{"compound": "Cu/o-HfO₂/Cu stack in short circuit ((001)-oriented Pca2_1 film, (111)-oriented metal)", "system": "8 cation planes thick, fcc Cu strained to fit the film, abrupt single-domain model, polarization counted from cubic fluorite, planes counted from the interface that the polarization points away from", "method": "r2SCAN+rVV10", "remark": "not checked against measurements; the electrode is strained by up to 5.3%", "out-of-plane polar cation-anion offset in cation plane 2 [Å]": 0.29, "out-of-plane polar cation-anion offset in cation plane 3 [Å]": 0.31, "out-of-plane polar cation-anion offset in cation plane 4 [Å]": 0.31, "out-of-plane polar cation-anion offset in cation plane 5 [Å]": 0.31, "out-of-plane polar cation-anion offset in cation plane 6 [Å]": 0.32, "out-of-plane polar cation-anion offset in cation plane 7 [Å]": 0.35}
{"compound": "Pd/o-ZrO₂/Pd stack in short circuit ((001)-oriented Pca2_1 film, (111)-oriented metal)", "system": "8 cation planes thick, fcc Pd strained to fit the film, abrupt single-domain model, polarization counted from cubic fluorite, planes counted from the interface that the polarization points away from", "method": "r2SCAN+rVV10", "remark": "not checked against measurements; the electrode is strained by up to 5.9%", "out-of-plane polar cation-anion offset in cation plane 2 [Å]": 0.32, "out-of-plane polar cation-anion offset in cation plane 3 [Å]": 0.32, "out-of-plane polar cation-anion offset in cation plane 4 [Å]": 0.32, "out-of-plane polar cation-anion offset in cation plane 5 [Å]": 0.33, "out-of-plane polar cation-anion offset in cation plane 6 [Å]": 0.34, "out-of-plane polar cation-anion offset in cation plane 7 [Å]": 0.36}
{"compound": "Pca2_1 Hf₀.₅Zr₀.₅O₂(001) ferroelectric capacitor with Co-terminated CoSi₂(001) electrodes under short-circuit boundary conditions", "system": "8 cation planes thick, ordered alloy, fluorite-type CoSi2 strained to fit the film, abrupt single-domain model, polarization counted from cubic fluorite, planes counted from the interface that the polarization points away from", "method": "r2SCAN+rVV10", "remark": "not checked against measurements; the electrode is strained by up to 5.1%", "out-of-plane polar cation-anion offset in cation plane 2 [Å]": 0.35, "out-of-plane polar cation-anion offset in cation plane 3 [Å]": 0.36, "out-of-plane polar cation-anion offset in cation plane 4 [Å]": 0.36, "out-of-plane polar cation-anion offset in cation plane 5 [Å]": 0.36, "out-of-plane polar cation-anion offset in cation plane 6 [Å]": 0.37, "out-of-plane polar cation-anion offset in cation plane 7 [Å]": 0.39}
{"compound": "a shorted capacitor of polar (Pca21) Hf0.5Zr0.5O2 (001) between W(110) electrodes", "system": "6 cation planes thick, ordered alloy, bcc W strained to fit the film, abrupt single-domain model, polarization counted from cubic fluorite, planes counted from the interface that the polarization points away from", "method": "r2SCAN+rVV10", "remark": "not checked against measurements", "out-of-plane polar cation-anion offset in cation plane 2 [Å]": 0.30, "out-of-plane polar cation-anion offset in cation plane 3 [Å]": 0.31, "out-of-plane polar cation-anion offset in cation plane 4 [Å]": 0.32, "out-of-plane polar cation-anion offset in cation plane 5 [Å]": 0.32}